DFT results

When TiTa2W5 in #139 is calculated with WC, the electronic density of states near the Fermi level (within about 0.2 eV) is 0.820 states/eV per atom.
When AgNi2VS4 in #111 (uniaxial [110] strain of +2.4%, laterally clamped) is calculated with DFT (LDA), the electronic density of states near the Fermi level (within about 0.2 eV) is 0.777 states/eV per atom, the DOS spin polarization near EF is -52.32 % and the largest local magnetic moment (spin contribution) is 0.548 μ_B.
When Ca3Hg2P4 in #12 (constrained to the Ca3Zn2P4 lattice) is calculated with DFT (r2SCAN), the electronic density of states near the Fermi level (within about 0.2 eV) is 0.076 states/eV per atom.
We ran HISS+SOC on Ta2ZrWC3 in #160 (constrained to the Ta2NbWC3 lattice) and found that its electronic density of states near the Fermi level (within about 0.2 eV) is 0.240 states/eV per atom.
When TaAgCu2 in #123 is calculated with hybrid DFT (HSE06), the electronic density of states near the Fermi level (within about 0.2 eV) is 0.575 states/eV per atom and the average Fermi velocity is 5.108 10⁵ m/s.
We ran LAK on NiCo3 in #221 and found that its electronic density of states near the Fermi level (within about 0.2 eV) is 0.582 states/eV per atom, its average Fermi velocity is 4.324 10⁵ m/s, its DOS spin polarization near EF is -63.37 % and its largest local magnetic moment (spin contribution) is 2.058 μ_B.
We ran hybrid DFT (HSE06) on Ga2Se2Te in #71 (constrained to the Sc2Se2Te lattice) and found that its electronic density of states near the Fermi level (within about 0.2 eV) is 0.237 states/eV per atom.
When V6PtNi in #200 is calculated with SCAN+rVV10, the electronic density of states near the Fermi level (within about 0.2 eV) is 1.240 states/eV per atom.
We ran HISS on 4H hexagonal silver (uniaxial [11-20] strain of +2.4%, laterally clamped) and found that its electronic density of states near the Fermi level (within about 0.2 eV) is 0.233 states/eV per atom, its average Fermi velocity is 15.32 10⁵ m/s, its E_strain is 3.807 meV per atom and its uniaxial stress (tension positive) is 2.747 GPa.
We ran LDA (VWN) on ZrNiAl-type LaPdSn and found that its electronic density of states near the Fermi level (within about 0.2 eV) is 0.311 states/eV per atom.
When Ta4GaGeC2 in #187 is calculated with DFT (r2SCAN), the electronic density of states near the Fermi level (within about 0.2 eV) is 0.352 states/eV per atom.
We ran AM05 on ZrPdCuSn in #216 and found that its electronic density of states near the Fermi level (within about 0.2 eV) is 0.359 states/eV per atom and its average Fermi velocity is 6.338 10⁵ m/s.
When V3W5 in #229 (+1.5% equibiaxial strain in (110)) is calculated with WC, the electronic density of states near the Fermi level (within about 0.2 eV) is 0.574 states/eV per atom.
We ran MS-B86bl on Ca2RhPt3 in #166 (under +4.5% shear between [1-100] and [0001]) and found that its electronic density of states near the Fermi level (within about 0.2 eV) is 0.422 states/eV per atom, its E_strain is 8.082 meV per atom and its shear stress τ is 3.125 GPa.
We ran HSEsol on TaMoPt2Al4 in #47 and found that its electronic density of states near the Fermi level (within about 0.2 eV) is 0.326 states/eV per atom.
We ran DFT (r2SCAN) on Hf2Mn3Fe in R-3m (+1% uniaxial strain along [0001]) and found that its electronic density of states near the Fermi level (within about 0.2 eV) is 0.668 states/eV per atom, its DOS spin polarization near EF is 56.42 % and its largest local magnetic moment (spin contribution) is 1.993 μ_B.